Simulation summary

NbCuZnAl (space group Pmmm) by r²SCAN → mean Bader charge (Nb) 0.43 e, mean Bader charge (Cu) -0.67 e, mean Bader charge (Zn) -0.42 e, mean Bader charge (Al) 0.66 e
Sr$_{2}$Pd$_{4}$GaAs$_{3}$ (space group P-4m2) by r²SCAN → mean Bader charge (Sr) 1.42 e, mean Bader charge (Pd) -0.48 e, mean Bader charge (Ga) 0.32 e, mean Bader charge (As) -0.41 e
tetragonal double perovskite barium yttrium tantalate by r²SCAN → mean Bader charge (Ba) 1.58 e, mean Bader charge (Y) 2.21 e, mean Bader charge (Ta) 3.00 e, mean Bader charge (O) -1.40 e
YAu$_{6}$Ga$_{2}$ (space group C2/m) by r²SCAN → mean Bader charge (Y) 1.88 e, mean Bader charge (Au) -0.48 e, mean Bader charge (Ga) 0.50 e
Tl3AgU2Te6 (space group C2/m) by r²SCAN+rVV10 → mean Bader charge (Tl) 0.47 e, mean Bader charge (Ag) 0.30 e, mean Bader charge (U) 1.72 e, mean Bader charge (Te) -0.86 e
C$_{11}$H$_{14}$N$_{2}$OS (space group P-1) by r²SCAN+rVV10 → mean Bader charge (C) 0.22 e, mean Bader charge (H) 0.11 e, mean Bader charge (O) -1.23 e, mean Bader charge (N) -1.33 e, mean Bader charge (S) -0.05 e
RaPdF$_{6}$ (space group R-3m) by r²SCAN → mean Bader charge (Ra) 1.82 e, mean Bader charge (Pd) 1.90 e, mean Bader charge (F) -0.62 e
GdNiAl$_{4}$ (space group Cmcm) by r²SCAN → mean Bader charge (Gd) 1.31 e, mean Bader charge (Ni) -3.65 e, mean Bader charge (Al) 0.59 e
Pt9ZnSb2 (space group P4/mmm) by r²SCAN → mean Bader charge (Pt) -0.33 e, mean Bader charge (Zn) 0.78 e, mean Bader charge (Sb) 1.09 e
monoclinic Li2SnO3 (space group C2/c) by r²SCAN → mean Bader charge (Li) 0.91 e, mean Bader charge (Sn) 2.49 e, mean Bader charge (O) -1.44 e
BaPtAs$_{2}$ (space group P2/m) by r²SCAN+rVV10 → mean Bader charge (Ba) 1.34 e, mean Bader charge (Pt) -0.64 e, mean Bader charge (As) -0.35 e
magnesium gallium selenide (space group R-3m) by r²SCAN+rVV10 → mean Bader charge (Mg) 1.68 e, mean Bader charge (Ga) 1.08 e, mean Bader charge (Se) -0.96 e
K$_{2}$Hg$_{2}$CdTe$_{4}$ (space group C2/m) by r²SCAN+rVV10 → mean Bader charge (K) 0.81 e, mean Bader charge (Hg) 0.13 e, mean Bader charge (Cd) 0.71 e, mean Bader charge (Te) -0.65 e
CuWO4 (space group P21/c) by r²SCAN+U → mean Bader charge (Cu) 1.33 e, mean Bader charge (W) 3.22 e, mean Bader charge (O) -1.14 e
LaMnCuC (space group P4/nmm) by r²SCAN → mean Bader charge (La) 1.40 e, mean Bader charge (Mn) 0.76 e, mean Bader charge (Cu) -0.46 e, mean Bader charge (C) -1.70 e
Ta3Ga2 (space group P4/mbm) by r²SCAN → mean Bader charge (Ta) 0.69 e, mean Bader charge (Ga) -1.03 e